Simulation summary

Cu₄TiPo₄ (P-43m, no. 215); DFT (r2SCAN); G 19 GPa; tensile modulus 50 GPa
YBi2I3 (P31m); r2SCAN+rVV10; G 3 GPa; tensile modulus 8 GPa
Sr4UON4 (I4/m); DFT (r2SCAN); G 54 GPa; tensile modulus 134 GPa
CsSc3O5 (P21/m); DFT (r2SCAN); G 35 GPa; tensile modulus 91 GPa
IrSi₂ (C2/m, no. 12); DFT-PBEsol; G 64 GPa; tensile modulus 174 GPa
La3Zn3HfTaO12 (Ia-3); DFT (r2SCAN); G 70 GPa; tensile modulus 182 GPa
BaPdSe2 (Cmcm); DFT (r2SCAN); G 18 GPa; tensile modulus 46 GPa
FeCsO₂ (P2₁3, no. 198); DFT-PBEsol; G 18 GPa; tensile modulus 50 GPa
K3WO5 (P4/nmm); r2SCAN+U; G 12 GPa; tensile modulus 32 GPa
Hf7Hg2H (I4/mmm); DFT (r2SCAN); G 47 GPa; tensile modulus 123 GPa
Au₁₇Ag₉Te (Imm2, no. 44); DFT (r2SCAN); G 25 GPa; tensile modulus 70 GPa
Nb2Ga2GeSi (Pmma); DFT (r2SCAN); G 103 GPa; tensile modulus 252 GPa
MoAlO₄ (C2/m, no. 12); DFT (r2SCAN); G 147 GPa; tensile modulus 370 GPa
SbAsO₄ (P2₁/m, no. 11); DFT (r2SCAN); G 19 GPa; tensile modulus 46 GPa
Bi2GeMoO8 (P21/m); DFT (r2SCAN); G 21 GPa; tensile modulus 52 GPa
Nb₃ZrN₅ (Cm, no. 8); DFT (r2SCAN); G 151 GPa; tensile modulus 377 GPa